DFT results

optB88-vdW//r²SCAN+rVV10 run on clean tantalum (110) surface, bis(ethylcyclopentadienyl)ruthenium adsorbed, 1.23 nm² surface unit cell (remark: not checked against measurements; the adsorbed molecule has a nearly broken bond) finished: molecular adsorption energy, E(surface + molecule) − E(surface) − E(molecule) = -3.80 eV
optB88-vdW//r²SCAN+rVV10 run on clean copper (111) surface, reaction [C7H5O2]* + HfCl4 → Cl* + [C7H5O2]HfCl3* at a full inhibitor layer of benzoic acid (bound by PhCOOH → C7H5O2* + ½ H2; 5.4 per nm²), 1.48 nm² surface unit cell (remark: not checked against measurements; a chelated product may be lower; includes a rearrangement of the surface) finished: energy change of reaction from isolated reactants to adsorbed products = -0.57 eV
transition-state theory on ωB97M-V//r²SCAN+rVV10 run on amorphous HfO2 film surface with an areal OH density of 6.7/nm², reaction O-H* + HfCpCl3 → O-Hf(C5H5)Cl2* + HCl (HfCpCl3 = trichloro(cyclopentadienyl)hafnium) at a full inhibitor layer of acetylacetone (enol) (bound by Hacac + OH* → C5H7O2* + H2O; 3.3 per nm²), 1.19 nm² supercell, gas pressure 10 Pa (remark: not checked against measurements; a surface atom is drawn up, over an unknown barrier; an unconfirmed saddle; one patch of a glass that a learned potential made; with estimated vibrations) finished: log₁₀ of the net reaction rate per surface site (s⁻¹) at 150 °C, side reactions ignored = -23.3, log₁₀ of the net reaction rate per surface site (s⁻¹) at 250 °C, side reactions ignored = -19.4, log₁₀ of the net reaction rate per surface site (s⁻¹) at 350 °C, side reactions ignored = -16.7
transition-state theory on rev-vdW-DF2//r²SCAN+rVV10 run on clean ruthenium (0001) surface, reaction Hf(NMe2)4 → Hf(NMe2)3* + NMe2* (Hf(NMe2)4 = tetrakis(dimethylamido)hafnium) at a full inhibitor layer of 1-hexene (bound by BuCHCH2 → C6H11* + ½ H2; 4.4 per nm²), 1.57 nm² supercell, gas pressure 10 Pa (remark: not checked against measurements; from a constrained structure, not a true saddle; the final products' energy is unknown; with estimated vibrations) finished: log₁₀ of the net reaction rate per surface site (s⁻¹) at 150 °C, side reactions ignored = -55.5, log₁₀ of the net reaction rate per surface site (s⁻¹) at 250 °C, side reactions ignored = -46.1, log₁₀ of the net reaction rate per surface site (s⁻¹) at 350 °C, side reactions ignored = -39.8
r²SCAN+rVV10 run on clean TiN(100) surface, reaction Mo(CO)6 → Mo(CO)5* + CO* at a full inhibitor layer of ethanol (bound by EtOH → C2H5O* + ½ H2; 6.7 per nm²), less one molecule per cell,, 1.78 nm² surface unit cell (remark: not checked against measurements) finished: apparent barrier (transition state vs. separated reactants) = 0.64 eV, Ea from the adsorbed state = 1.21 eV, TS energy on the inhibited surface relative to that on the uninhibited surface, each at its best site = 1.73 eV
transition-state theory on optB88-vdW//r²SCAN+rVV10 run on amorphous SiO2 with 4.1 OH per nm², reaction O-H* + RuCpEt(CO)2 → O-Ru(C5H5)(CO)2* + C2H6 (RuCpEt(CO)2 = dicarbonyl(cyclopentadienyl)(ethyl)ruthenium) at a full inhibitor layer of bis(dimethylamino)dimethylsilane (bound by SiMe2(NMe2)2 + H* → SiC4H12N* + C2H7N; 2.1 per nm²), 1.45 nm² cell, gas at 10 Pa (remark: not checked against measurements; a structure isn't fully relaxed; from a constrained structure, not a true saddle; one patch of a glass that a learned potential made; the slab has a lower form; with estimated vibrations) finished: log10 of the first-order rate constant for reaction of the adsorbed species, in s⁻¹, at 250 °C = -20.6
transition-state theory on rev-vdW-DF2//r²SCAN+rVV10 run on clean tungsten (110) surface, HfCl4 adsorbed on a full inhibitor layer of phenylphosphonic acid (bound by PhPO3H2 → PC6H6O3* + ½ H2; 2.0 per nm²), less one molecule per cell,, 1.48 nm² surface unit cell (remark: not checked against measurements; with estimated vibrations) finished: Ea(molecular desorption, 250 °C) in the Arrhenius rate law = 2.67 eV, log10 of the molecular desorption rate constant in s⁻¹ at 150 °C = -13.5, log10 of the molecular desorption rate constant in s⁻¹ at 250 °C = -7.4, log10 of the molecular desorption rate constant in s⁻¹ at 350 °C = -3.3
r²SCAN+rVV10 run on bare Mo(110), reaction MoO2Cl2 → MoO2Cl* + Cl* at a full inhibitor layer of butyltrihydroxysilane (bound by Si(nBu)(OH)3 → SiC4H11O3* + ½ H2; 5.2 per nm²), 1.54 nm² cell (remark: not checked against measurements; the inhibitors move aside, over an unknown barrier; the reference layer relaxed to a lower form; the top may be a constrained point on the way into the layer) finished: apparent barrier (transition state vs. separated reactants) = 1.38 eV